Simulation summary

Compound  Space group  Case  Method  Remark  net spin magnetic moment per cell [μB]  Largest local magnetic moment (spin contribution) [μB]
Cu1 Sc1 Se2  I4̄2d  Cd_Sc, Cd doping level: 12.5%  DFT-PBEsol  doubtful  0.330  0.042